Computed values

(001)-oriented Co4Rh surface (I4/mmm), 8.7 Å thin film by LDA => work function 4.4 eV
(100)-oriented Ga2MoNb2 surface (P4/mbm), 13.5 Å thin film by optB88-vdW => work function 4.5 eV
(110)-oriented Al2NiRu2 surface (I4mm), 8.3 Å thin film by optB86b-vdW => work function 5.0 eV
Ti3MoPt (Cmcm), (001) surface, 8.8 Å film by r2SCAN => work function 4.4 eV
(110)-oriented Sc4PS4 surface (I4/m), 17.3 Å thin film by HSEsol => work function 3.5 eV
FeBi2 (I4/mcm), (101) surface, 6.5 Å film by r2SCAN (remark: doubtful) => work function 4.2 eV
Hf3Ir2RhAl3 (P-62m), (10-10) surface, 6.2 Å film by MS-PBEl => work function 3.7 eV
(110)-oriented Al3NiPtRu surface (P4mm), 6.4 Å thin film by PBEsol => work function 4.9 eV
(001)-oriented Ni6Pt5V surface (Immm), 16.9 Å thin film by r2SCAN => work function 5.2 eV
V2CAs2 (R-3m), 2D slab, 2-layer stack by rVV10 => work function 5.1 eV
TaVGe (Pnma), (010) surface, 5.1 Å film by r2SCAN => work function 3.9 eV
(100)-oriented Al2CuPd6 surface (Fmmm), 8.0 Å thin film by PBEsol => work function 4.9 eV
(110)-oriented SnBeSb2 surface (I-42d), 14.9 Å thin film by PBEsol (remark: doubtful) => work function 4.5 eV
FeAuSb4 (P21/c), (001) surface, 12.9 Å film by MS0 => work function 4.2 eV
TaIr3 (R-3m), (0001) surface, 4.5 Å film by MS1 => work function 4.9 eV
(110)-oriented CuHfSc2 surface (P4/mmm), 8.9 Å thin film by r2SCAN => work function 3.2 eV
LaFe2Si, (11-20) film, about 8 Å thick (on the ordered crystal's own axes) by HSE12s (remark: doubtful) => work function 3.5 eV
IrPt8 (I4/mmm), (100) surface, 8.3 Å film by vdW-DF-cx => work function 5.6 eV
FeCo, (110)-oriented film, approximately 8 Å thick, with Pt on the outermost Fe sites by LDA => work function 5.6 eV
(11-20)-oriented PtIr3 surface (R-3m), 4.1 Å thin film by HSE03 => work function 4.7 eV
(100)-oriented MnKTe2 surface (I-4m2), 6.4 Å thin film by HSE06 => work function 4.2 eV
(110)-oriented IrRuMnGe surface (F-43m), 8.5 Å thin film by r2SCAN+rVV10 => work function 4.8 eV
(100)-oriented AgPSe surface (Pnma), 18.4 Å thin film by r2SCAN => work function 4.6 eV
(100)-oriented ZnCu2Sr2 surface (Immm), 8.5 Å thin film by rMS-RPBEl => work function 2.4 eV